Computed values

[a mean-field microkinetic model on rev-vdW-DF2 (worse than guessing on published processes)] thermal atomic layer deposition of Rh on Rh(111) using [RhCl(CO)₂]2 and NH₃, doses: 10 Pa for 2 s then 100 Pa for 10 s, with 5 s purges (remark: this model missed its lab check; depends on steps whose barriers are unknown; the model has no sink for the precursor's carbon, so any that stays limits growth; by-products leave only because the model's crowding weakens their binding; unlimited, CVD-like growth from an endless supply of gas): net Rh atom uptake per ALD cycle at 300 °C = 4.2 atoms/nm², net Rh atom uptake per ALD cycle at 400 °C = 230 atoms/nm²
[HSE] bixbyite In2O3 (space group Ia-3), As on O's site, net spin 0 μB at charge +3 and 1 μB at charge +2, in a metastable form at charge +3 (remark: it has rearranged away from the named sites; one charge is never the lowest (negative U)): (2+/3+) level relative to the valence band maximum = 2.14 eV, (2+/3+) level's depth below the conduction band minimum = 0.46 eV
[PBEsol ΔSCF on r2SCAN+rVV10 geometries] bare, unpassivated (101̄0) GaN, Ru atom (in O4Ru; bonded to 4 O, and to N of the surface) of reacted RuO4 (split into O3Ru (on Ga and N) and O (on Ga)), at a coverage of 1.01/nm² (remark: its lab check passed, but had no case like this; its calibration, in a metal, may not carry over; other products may be lower; less sure, as electrons probably drifted into a level that the hole pulls down; functionals disagree widely; less sure for a transition metal in a compound): Ru 3d5/2 BE (vs. E_vac of the adsorbate-free surface, one-point calibration to experiment) = 288.51 eV
[PW6B95-D3(BJ)//ωB97X-D3(BJ)] gaseous RuCl2I2 (remark: a ground state's spin is unsure): E(triplet) − E(singlet) = 10.3 kJ/mol, energy of the quintet relative to the singlet = 25.2 kJ/mol